First-principles data

Crystal	Space group	System	Functional	Remark	Result
wurtzite AlN(0001) film sandwiched between two W(110) electrodes under short-circuit boundary conditions	-	10 cation layers, mismatch taken up by straining the bcc W, abrupt interfaces, no domain walls	PBEsol with a finer k-mesh on r²SCAN+rVV10 geometries	the same calculation in HSE06 missed its lab check	electron barrier height for polarization directed away from the interface 1.72 eV; φ_Bn at the interface where P points from the film into the electrode 2.47 eV; hole injection barrier at the electrode from which the polarization points away 2.52 eV; hole Schottky barrier height with polarization pointing toward the interface 1.77 eV
densified amorphous SiO2	-	one Cl2 molecule	transition-state theory on PBE0-D3(BJ) on r²SCAN+rVV10 geometries	not checked against measurements; the glass is a bond-switching model; for the intact gas, which may also react with the glass; uncertain by an order of magnitude or more; a real film may be far more permeable; in some cells a lower path may be missing	log10 of the permeation coefficient in mol/(m·s·Pa) (low-pressure limit, 25 °C, median of 5 cells) -73.4; log10 of the permeation coefficient in mol/(m·s·Pa) (low-pressure limit, 200 °C, median of 5 cells) -52.4; log10 of the permeation coefficient in mol/(m·s·Pa) (low-pressure limit, 400 °C, median of 5 cells) -41.7; log10 of the permeation coefficient in mol/(m·s·Pa) (low-pressure limit, 900 °C, median of 5 cells) -30.8
α-gallium nitride	-	vacancy–boron complex (V_{Ga}–B_{Ga}), charge -2, spin 1/2, about C1 symmetry, nucleus: Ga with 4 N at 1.93 to 1.99 Å, 4.36 Å from the atom with the most spin	PBEsol on HSE06 geometries	-	⁶⁹Ga nuclear quadrupole coupling eQV_zz/h 6.11 MHz; spin density integrated over the atom's Voronoi cell 0.011 electrons
a 5-atom Sn cluster on graphene	-	lowest form found, unreacted with the surface	rev-vdW-DF2	the same calculation in r2SCAN+rVV10 missed its lab check; the program warned about an electronic state	per-atom atomization energy of the supported cluster, to free atoms and the bare surface 2.58 eV
InGaZnO₄ (amorphous, quench rate = 3 K/ps)	-	free of defects	HSE06 on r²SCAN geometries	such values missed their lab check, which had only other elements; a learned potential made the glass	ensemble average of the mean ¹¹⁵In C_Q magnitude over 7 quenched structures 219 MHz; mean absolute ¹¹⁵In quadrupolar coupling constant C_Q (minimum of 7 quenched samples) 191 MHz; average magnitude of the ¹¹⁵In quadrupole coupling constant C_Q, highest of 7 melt-quenched structures 239 MHz; scatter (1σ) of the mean size of the quadrupole coupling C_Q of ¹¹⁵In (over 7 quenched samples) 15 MHz
the reaction Ta(NH2)F4* → TaF4* + NH2* on N-terminated ε-TaN(10-11)	-	-	optB88-vdW//rev-vdW-DF2	the same calculation in rev-vdW-DF2 missed its lab check; an earlier saddle may be higher	activation energy (E_a) relative to the adsorbed reactant state 0.58 eV
4H-silicon carbide	-	vacancy–nitrogen complex (V_{Si}–N_{C}), 4H polytype, charge state -1, S = 1, at the hexagonal C and quasi-cubic Si sites, approximately Cs symmetry	r²SCAN on HSE06 geometries	-	N↑ − N↓ summed over all C atoms 1.91 electrons; N↑ − N↓ summed over all N atoms 0.00 electrons; N↑ − N↓ summed over all Si atoms 0.09 electrons
HN(CH₃)₂(ads) → N(CH₃)₂(ads) + H(ads) on the Mo(110) surface	-	-	r²SCAN+rVV10//rev-vdW-DF2	not checked against measurements	ΔE of reaction with adsorbates at infinite separation -0.82 eV
the gas-phase dissociation Ta(allyl)Cl4 → Ta(allyl)Cl3 + Cl	-	-	r²SCAN-D4//ωB97X-D3(BJ)	not checked against measurements	bond strength (BDE, 0 K) 3.39 eV
thermal ALD growth of WSi₂ on the silicon-terminated (112) face of tetragonal WSi₂ by alternating exposures to W((CH₃)₃CN)2(N(CH₃)₂)2 (first) and SiH₃N(CH₃)₂ (second)	-	doses: 10 Pa for 2 s then 100 Pa for 10 s, with 5 s purges	a mean-field microkinetic model on r²SCAN+rVV10//rev-vdW-DF2 (worse than guessing on published processes)	this model missed its lab check; growth from the precursor alone may be false; the model has no sink for the precursor's carbon, so any that stays limits growth; saturation is unsure, as dense layers rebuild the surface; self-limited growth, off the film's composition, with solid Si3N4 favoured	net Si growth per cycle at 400 °C 0.00 atoms/nm²; net W growth per cycle at 400 °C 4.7 atoms/nm²
SiH₂(OH)-Si(GeH₃)₃/H2O etch reaction (SiGe cluster model, Si-Si bond breaking, aqueous)	-	+3 explicit H2O, pure H2O, direct, no adduct	r²SCAN-D4/SMD//B3LYP-D4	this method missed its lab check; the change with temperature is unreliable	common logarithm of the transition-state theory (TST) rate per bond per second in pure water at 80 °C -0.4; common logarithm of the transition-state theory (TST) rate per bond per second in pure water at 160 °C 0.3
gaseous Sc(vinyl)Cl	-	name: chloro(vinyl)scandium	ωB97M-V//ωB97X-D3(BJ)	not checked against measurements	adiabatic electron affinity 0.89 eV
amorphous indium gallium zinc oxide with an atomic ratio of In:Ga:Zn = 5:1:3	-	O atom (bonded to 3 In and 1 Ga; to 2 In and 1 Ga without the defect; 2.68 Å from the defect) at an O vacancy (charge 0; the missing O was bonded to 2 In and 1 Zn; nearest metals In at 1.4 Å, In at 2.1 Å, Zn at 2.2 Å, In at 3.2 Å and Zn at 3.3 Å)	DFT-r2SCAN	not checked against measurements; a learned potential made the glass; with the core hole its sign may differ	initial-state O 1s core-level binding energy shift relative to the O average in the defect-free film 0.29 eV; initial-state O 1s core-level binding energy shift relative to the same atom in the defect-free structure 0.04 eV
gas-phase ion-pair formation e⁻ + PCl2(NHtBu) → PCl2⁻ + NHtBu⁺ (rearranged) + e⁻	-	-	PBE0-D3(BJ)//ωB97X-D3(BJ)	not checked against measurements	E_th (thermochemical, 0 K) 6.65 eV
a Ga vacancy near the interface of amorphous Al2O3 on amorphous InGa3Zn2O8	-	2.2 Å into the amorphous InGa3Zn2O8 from interface 1	DFT-HSE06	one site in one model; shallow levels aren't counted; the defect moves or rebonds away from this site; includes a wider rearrangement of the stack	stable charge state at the VBM of amorphous InGa₃Zn₂O₈ 2 e; stable defect charge for the Fermi level at the bottom of the conduction band of amorphous InGa₃Zn₂O₈ -3 e
AlN(10-10) (clean surface)	-	C atom (bonded to 3 H and C; one of 2 alike) of intact adsorbed acetylacetone (enol), areal coverage of 1.08 per square nanometer	r²SCAN ΔSCF on r²SCAN+rVV10 geometries	not checked against measurements; at best metastable, as a reacted form is lower	C 1s CLS (zero at C attached to 3 H and C in gas-phase acacH, with a heavy-atom bond length of 1.50 Å) -0.80 eV; initial-state part of the C 1s shift (relative to C bonded to 3 H and C in gaseous Hacac, 1.50 Å from its heavy neighbour) 0.27 eV; final-state (screening) part of the C 1s shift (relative to C bonded to 3 H and C in gaseous Hacac, 1.50 Å from its heavy neighbour) -1.07 eV
single interstitial La atom in a-InGaZnO₄	-	charge state +3, averaged over cells	DFT-r2SCAN	a learned potential made the glass	Bader charge of lanthanum (La) at the beginning of the diffusion hop 2.22 e; net spin moment at the initial site of the migration path 0 μB; nearest-neighbor distance of La in the initial state of migration 2.30 Å; lattice strain energy of the amorphous network before the migration jump 4.60 eV
adsorbate-free Cu (111) facet	-	Sn atom (in Br2Sn; bonded to 2 Br, and to 3 Cu of the surface) of reacted SnBr4 (split into Br2Sn (on Cu) and 2 × Br (on Cu)), areal coverage of 1.14 per square nanometer	RPBE ΔSCF on r²SCAN+rVV10 geometries	not checked against measurements; other products may be lower	Sn 3d5/2 binding energy shift relative to Sn bonded to 4 Br in gas-phase SnBr₄, with the work function of the adsorbate-free surface added -3.87 eV
β-Si₃N₄(0001) surface with 6.0 NH₂/nm² and 6.0 NH/nm²	-	reaction N-WF5* + NH3 → N-WF4(NH2)* + HF (co-reactant's ligand exchange; following N-H* + WF6 → N-WF5* + HF; the grafted W is bonded to one N of the surface; one surface proton has also moved), 1.50 nm² surface cell	transition-state theory on RPBE//r²SCAN+rVV10	r2SCAN+rVV10 missed its lab check on barriers; the products lie above the transition state	log10 of the reaction rate per free site in s⁻¹ from the gas at 1 Torr and 100 °C -13.6; log10 of the reaction rate per free site in s⁻¹ from the gas at 1 Torr and 200 °C -10.5; log10 of the reaction rate per free site in s⁻¹ from the gas at 1 Torr and 300 °C -8.6; log10 of the reaction rate per free site in s⁻¹ from the gas at 1 Torr and 400 °C -7.2
one Cl atom filling a single Co vacancy 4.3 Å beneath the Co/Si-terminated (100) facet of CoSi	-	-	rev-vdW-DF2	metastable, as a structure with a displaced host atom lies lower	perpendicular height of chlorine measured from the outermost atoms of the clean surface -4.33 Å; off-centre displacement of the chlorine atom 0.67 Å; shortest d(Cl–Si) 2.18 Å; shortest d(Cl–Co) 2.25 Å; Cl Bader charge -0.88 e; largest host-lattice atomic displacement u_max 0.44 Å
pseudomorphic Co/Ni(111)	-	-	rev-vdW-DF2	the same calculation in r2SCAN+rVV10 missed its lab check on wetting	film growth energy per atom for ML 1 with unstrained bulk metal as the reference (negative sign = wetting) 0.11 eV; areal energy cost of depositing the first monolayer from the bulk metal (negative if favorable) 0.33 J/m²; per-atom atomization energy of the first adsorbed monolayer, to free atoms and the bare substrate 5.06 eV; burial energy per atom of the first monolayer, below the substrate's top layer -0.15 eV
reaction Ir(EtCp)(cod)* → Ir(cyclo[CCH2CH2CHCHCH2CH2CH])(EtCp)* + H* on Ir(111) precovered with 3.7 NH per nm²	-	1.61 nm² cell, cod: 1,5-cyclooctadiene	harmonic transition-state theory on RPBE//rev-vdW-DF2	the search may have missed a lower arrangement of the layer; may be too fast, as any rise to the separated fragments isn't counted; the reactant is unbound in this method, so this means little	log10 k_fwd (s⁻¹) at 200 °C 0.3; log10 k_fwd (s⁻¹) at 300 °C 2.5; log10 k_fwd (s⁻¹) at 400 °C 4.1
otherwise H-covered Si(110)	-	reaction AsH2C(CH3)3(g) → AsHC(CH3)3* + H* (dissociative adsorption) at two bonded surface atoms (bare Si and bare Si), 1.25 nm² cell	r²SCAN+rVV10	not checked against measurements	ΔE_ads before reaction (negative if bound) -1.25 eV; reaction energy ΔE, separated reactants → product -2.33 eV; product energy referenced to the separated reactants, at the energetically preferred site found -2.71 eV
amorphous indium gallium zinc oxide with an atomic ratio of In:Ga:Zn = 1:1:2	-	In atom (neighbours O at 2.10, 2.11, 2.14 and 2.18 Å; nearest metal Zn at 2.81 Å; 2.06 Å from the defect) with the most spin in its sphere at an O vacancy (charge +1; the missing O was bonded to 3 In and 1 Zn; nearest metals Zn at 1.9 Å, In at 2.1 Å, In at 2.4 Å, In at 2.7 Å and Zn at 3.6 Å)	HSE06 on r²SCAN geometries	not checked against measurements; a learned potential made the glass; it may ionize in a larger cell; this method's Ga and In couplings were 30 to 70% too small in two measured radicals; the isotropic part lacks core polarization; this form is never the stable one in HSE06	A_iso(¹¹⁵In) 3965 MHz; smallest-magnitude principal value of the ¹¹⁵In hyperfine tensor 3892 MHz; principal hyperfine parameter A_ii of ¹¹⁵In (second largest in magnitude) 3897 MHz; strongest principal hyperfine coupling to the indium-115 nucleus 4107 MHz
Ag on Nb's site in amorphous NbN	-	mean over sites	PBEsol on r²SCAN geometries	not checked against measurements; a learned potential made the glass; only 1 site gave a value; sites were chosen for an easy hop of the host's atom	ΔE‡ for the hop into a neighboring Nb vacancy 0.99 eV; vacancy-hop activation energy relative to Nb self-diffusion (migration barrier difference minus binding energy) -0.02 eV
an SnS-type monolayer of GeSe	-	at +2% biaxial strain, relaxed from a polar start	r²SCAN+rVV10	not checked against measurements	valence band maximum relative to the vacuum above (at 0.76 of the way from Γ to X) -5.212 eV; conduction band minimum relative to the vacuum above (at 0.76 of the way from Γ to X) -3.329 eV
Mg and Ti co-doped wurtzite Al₀.₆₇Sc₀.₃₃N (8.33% and 8.33% of cation sites, respectively)	-	fully relaxed, single Al₂₄Sc₁₆Ti₄Mg₄N₄₈ SQS	r²SCAN+rVV10	not checked against measurements	lattice parameter a 3.324 Å; c-axis length 4.922 Å
an isolated pair of neutral I and Pt atoms	-	lowest electronic state found, the interaction energy over the bare nuclei's repulsion	scalar-relativistic r²SCAN	not checked against measurements; lacks spin-orbit coupling, which matters here	Coulomb screening function at an internuclear distance of 1.2 Å 0.00274; Coulomb screening function at an internuclear distance of 1.3 Å 0.00189; Coulomb screening function at an internuclear distance of 1.4 Å 0.00128; Coulomb screening function at an internuclear distance of 1.5 Å 0.000844; Coulomb screening function at an internuclear distance of 1.6 Å 0.000536; Coulomb screening function at an internuclear distance of 1.8 Å 0.000163
O₂ molecule at an interstitial site in amorphous InGaZnO with an In:Ga:Zn ratio of 1:1:4	-	cavity-adjacent site, triplet η¹-O₂ on Zn when q = 0, r(Zn–O) = 2.48 Å, terminal O not metal-coordinated	DFT-r2SCAN	a learned potential made the glass; not checked against measurements, and a related check on crystals missed; one site in one model	correlation energy U 0.16 eV
bilayer of a-HfO₂ on top of a-In₃GaZn₂O₈	-	Hf atom (bonded to 6 O at 2.04 to 2.24 Å and 1 Hf at 3.73 Å; 2.1 Å from the defect's centre; 6.0 Å into the amorphous HfO2 from the interface) at an O vacancy (charge 0; 4.4 Å into the amorphous HfO2 from the interface) in a stack	r²SCAN ΔSCF on HSE06 geometries	atoms' shifts narrowly missed their lab check; one small model of the interface; the frozen core made Hf's shifts 21% too large in test molecules	Hf 4f CLS vs. mean BE inside defect-free a-HfO₂ -0.65 eV
Hf	P63/mmc	H migration by the interstitial mechanism, at the highest saddle for diffusion in three dimensions, H next to 3 Hf	DFT-r2SCAN	-	shortest H-Hf interatomic distance 1.89 Å; shortest distance from H to any Hf site of the undistorted host lattice 1.78 Å; hydrogen hopping distance 1.96 Å
isolated neutral Cu–Re diatomic system	-	minimum-energy electronic state among those found	scalar-relativistic r²SCAN	-	highest occupied molecular orbital (HOMO) energy at r = 0.35 Å -5.59 eV; highest occupied molecular orbital (HOMO) energy at r = 0.4 Å -6.10 eV; highest occupied molecular orbital (HOMO) energy at r = 0.45 Å -5.57 eV; highest occupied molecular orbital (HOMO) energy at r = 0.5 Å -4.99 eV; highest occupied molecular orbital (HOMO) energy at r = 0.6 Å -4.49 eV; highest occupied molecular orbital (HOMO) energy at r = 0.7 Å -5.17 eV